Calculated properties

At the DFT-r2SCAN level, an In atom (bonded to 6 O; 2.76 Å from the defect) at interstitial H (charge +1; as a hydroxyl; nearest metals In at 2.4 Å, In at 2.5 Å, Ga at 2.6 Å, In at 2.8 Å and In at 3.0 Å) in non-crystalline In–Ga–Zn oxide with [In]:[Ga]:[Zn] = 2:1:1 (remark: such values missed their lab check, which had only other elements; a learned potential made the glass) shows an indium-115 quadrupolar coupling C_Q of 202 MHz and an electric field gradient asymmetry parameter of 0.44.
At the HSE06 on r²SCAN geometries level, an In atom (bonded to 6 O at 2.11 to 2.48 Å) in amorphous In2O3 (a-In2O3) (undefected host, quenched structure no. 2) (remark: such values missed their lab check, which had only other elements; a learned potential made the glass) shows an indium-115 quadrupolar coupling C_Q of 281 MHz.
According to HSE06 on r²SCAN geometries, an In atom (with a share of the trapped electrons; neighbours O at 2.08, 2.12, 2.29 and 2.45 Å; nearest metal In at 2.75 Å; 1.55 Å from the defect) at an O vacancy (charge 0; the missing O was bonded to 2 In and 1 Ga; nearest metals In at 1.5 Å, In at 2.0 Å, Ga at 2.9 Å, Ga at 3.2 Å and In at 3.2 Å) in low-density amorphous structure of InGaZnO4 at 5.53 grams per cubic centimetre (remark: such values missed their lab check, which had only other elements; a learned potential made the glass; the sign means little, as η is near 1) has an indium-115 quadrupolar coupling C_Q of -319 MHz and an electric field gradient asymmetry parameter of 0.97.
At the HSE06 on r²SCAN geometries level, an In atom (bonded to 6 O; 3.84 Å from the defect) at an O vacancy holding one H (charge -1; as H on metal; the missing O was bonded to 3 In and 1 Zn; nearest metals Zn at 1.6 Å, In at 2.1 Å, In at 2.2 Å, In at 3.6 Å and In at 3.7 Å) in non-crystalline In–Ga–Zn oxide with [In]:[Ga]:[Zn] = 4:1:1 (remark: such values missed their lab check, which had only other elements; a learned potential made the glass; it may ionize in a larger cell; metals trap two of the electrons, and in HSE06 such forms are almost never as stable as charge +1; includes a lasting rearrangement of the glass) shows an indium-115 quadrupolar coupling C_Q of 143 MHz.
According to r²SCAN with semicore states, an In atom (bonded to 6 O at 2.07 to 2.31 Å) in non-crystalline In–Ga–Zn oxide with [In]:[Ga]:[Zn] = 5:1:3 (undefected host, quenched structure no. 3) (remark: such values missed their lab check, which had only other elements; a learned potential made the glass) has an indium-115 quadrupolar coupling C_Q of 276 MHz.
According to LAK on r²SCAN geometries, an In atom (bonded to 6 O; 2.90 Å from the defect) at interstitial H (charge +1; as a hydroxyl; nearest metals Ga at 2.5 Å, Zn at 2.6 Å, In at 2.7 Å, In at 2.9 Å and In at 3.1 Å) in non-crystalline In–Ga–Zn oxide with [In]:[Ga]:[Zn] = 3:1:1 (remark: such values missed their lab check, which had only other elements; a learned potential made the glass) has an indium-115 quadrupolar coupling C_Q of -226 MHz.
At the r²SCAN with semicore states level, an In atom (bonded to 6 O at 2.08 to 2.48 Å) in amorphous In-Ga-Zn oxide (In:Ga:Zn = 1:2:1) (defect-free, quenched sample 4) (remark: such values missed their lab check, which had only other elements; a learned potential made the glass) shows an indium-115 quadrupolar coupling C_Q of 227 MHz.
According to HSE06 on r²SCAN geometries, an In atom (bonded to 6 O; to 5 O without the defect; 3.58 Å from the defect) at interstitial H (charge -1; as a hydroxyl; nearest metals Ga at 2.3 Å, Ga at 2.5 Å, In at 2.7 Å, Ga at 2.9 Å and In at 3.1 Å) in amorphous indium gallium oxide with an atomic In:Ga ratio of 1:2 (remark: such values missed their lab check, which had only other elements; a learned potential made the glass; metals trap two of the electrons, and in HSE06 such forms are almost never as stable as charge +1) has an indium-115 quadrupolar coupling C_Q of -297 MHz.
According to LAK on r²SCAN geometries, an In atom (with a share of the trapped electrons; neighbours O at 2.16, 2.20, 2.24, 2.25 and 2.30 Å; nearest metal Ga at 2.95 Å; 3.12 Å from the defect) at an O vacancy holding one H (charge -1; as H on metal; the missing O was bonded to 1 In and 2 Ga; nearest metals Ga at 1.9 Å, Ga at 2.0 Å, In at 2.2 Å, In at 3.1 Å and Ga at 3.2 Å) in amorphous In-Ga oxide (In:Ga = 1:1) (remark: such values missed their lab check, which had only other elements; a learned potential made the glass; it may ionize in a larger cell; metals trap two of the electrons, and in HSE06 such forms are almost never as stable as charge +1) has an indium-115 quadrupolar coupling C_Q of -155 MHz and an electric field gradient asymmetry parameter of 0.41.
According to DFT-r2SCAN, an In atom (neighbours O at 2.07, 2.14, 2.16, 2.17 and 2.22 Å; nearest metal Zn at 2.86 Å; 2.66 Å from the defect) at interstitial H (charge +1; as a hydroxyl; nearest metals Zn at 2.4 Å, Zn at 2.6 Å, Zn at 2.6 Å, In at 2.7 Å and In at 2.8 Å) in amorphous indium zinc oxide with an atomic In:Zn ratio of 1:2 (remark: such values missed their lab check, which had only other elements; a learned potential made the glass) has an indium-115 quadrupolar coupling C_Q of 159 MHz and an electric field gradient asymmetry parameter of 0.73.
At the r²SCAN with semicore states level, an In atom (bonded to 6 O at 2.09 to 2.52 Å) in amorphous indium zinc oxide with an atomic In:Zn ratio of 5:1 (undefected host, quenched structure no. 1) (remark: such values missed their lab check, which had only other elements; a learned potential made the glass) shows an indium-115 quadrupolar coupling C_Q of 327 MHz.
At the DFT-r2SCAN level, an In atom (neighbours O at 2.08, 2.12, 2.13, 2.16 and 2.28 Å; nearest metal Ga at 3.09 Å; 2.58 Å from the defect) at interstitial H (charge +1; as a hydroxyl; nearest metals Ga at 2.4 Å, Zn at 2.6 Å, In at 2.6 Å, Ga at 2.7 Å and Zn at 2.9 Å) in non-crystalline In–Ga–Zn oxide with [In]:[Ga]:[Zn] = 1:3:2 (remark: such values missed their lab check, which had only other elements; a learned potential made the glass) shows an indium-115 quadrupolar coupling C_Q of 291 MHz and an electric field gradient asymmetry parameter of 0.12.
According to HSE06 on r²SCAN geometries, an In atom (bonded to 5 O; 3.83 Å from the defect) at interstitial H (charge -1; as H on metal; nearest metals Zn at 1.8 Å, Zn at 1.9 Å, In at 2.1 Å, Zn at 2.9 Å and Zn at 3.0 Å) in amorphous indium zinc oxide with an atomic In:Zn ratio of 1:3 (remark: such values missed their lab check, which had only other elements; a learned potential made the glass; usually not the lowest form at this charge) has an indium-115 quadrupolar coupling C_Q of 73 MHz.
At the HSE06 on r²SCAN geometries level, an In atom (bonded to 6 O at 2.06 to 2.60 Å) in non-crystalline In–Ga–Zn oxide with [In]:[Ga]:[Zn] = 2:2:1 (undefected host, quenched structure no. 7) (remark: such values missed their lab check, which had only other elements; a learned potential made the glass) shows an indium-115 quadrupolar coupling C_Q of 246 MHz.
According to HSE06 on r²SCAN geometries, an In atom (bonded to 5 O at 2.03 to 2.36 Å) in amorphous In-Ga-Zn oxide (In:Ga:Zn = 3:2:1) (defect-free, quenched sample 2) (remark: such values missed their lab check, which had only other elements; a learned potential made the glass) has an indium-115 quadrupolar coupling C_Q of -169 MHz.
According to LAK on r²SCAN geometries, an In atom (bonded to 5 O; to 6 O without the defect; 3.60 Å from the defect) at an O vacancy holding one H (charge -1; as H on metal; the missing O was bonded to 1 In, 1 Ga and 2 Zn; nearest metals Zn at 1.9 Å, Ga at 1.9 Å, Zn at 2.4 Å, In at 3.2 Å and Ga at 3.4 Å) in amorphous In-Ga-Zn oxide (In:Ga:Zn = 3:1:2) (remark: such values missed their lab check, which had only other elements; a learned potential made the glass; it may ionize in a larger cell; metals trap two of the electrons, and in HSE06 such forms are almost never as stable as charge +1) has an indium-115 quadrupolar coupling C_Q of 301 MHz.
At the HSE06 on r²SCAN geometries level, an In atom (bonded to 5 O; 2.51 Å from the defect) at an O vacancy holding one H (charge +1; as H on metal; the missing O was bonded to 4 In; nearest metals In at 2.2 Å, In at 2.2 Å, In at 2.5 Å, In at 3.1 Å and Zn at 3.4 Å) in non-crystalline In–Ga–Zn oxide with [In]:[Ga]:[Zn] = 10:1:1 (remark: such values missed their lab check, which had only other elements; a learned potential made the glass) shows an indium-115 quadrupolar coupling C_Q of -400 MHz.
At the LAK on r²SCAN geometries level, an In atom (bonded to 5 O; 3.14 Å from the defect) at an O vacancy (charge +2; the missing O was bonded to 2 In and 2 Zn; nearest metals Zn at 2.5 Å, Zn at 2.5 Å, In at 2.5 Å, In at 3.0 Å and Zn at 3.1 Å) in non-crystalline In–Ga–Zn oxide with [In]:[Ga]:[Zn] = 2:1:3 (remark: such values missed their lab check, which had only other elements; a learned potential made the glass) shows an indium-115 quadrupolar coupling C_Q of 211 MHz.
At the LAK on r²SCAN geometries level, an In atom (bonded to 6 O at 2.08 to 2.24 Å) in non-crystalline In–Ga–Zn oxide with [In]:[Ga]:[Zn] = 5:1:6 (undefected host, quenched structure no. 3) (remark: such values missed their lab check, which had only other elements; a learned potential made the glass) shows an indium-115 quadrupolar coupling C_Q of -86 MHz.